DFT results

crystal & system & method & remark & transition-state energy relative to that on the clean surface, both referenced to the gas phase [eV] \\
\hline
reaction Ir(acac)3* → Ir(CH3C(O)CC(CH3)O)(acac)2* + H* on Ir(111) precovered with 23.6 B per nm² & 1.61 nm² cell, acac: acetylacetonate & optB88-vdW//rev-vdW-DF2 & the same calculation in rev-vdW-DF2 missed its lab check on clean surfaces' barriers; the search may have missed a lower arrangement of the layer; the clean surface's cell may differ in width & 1.44 \\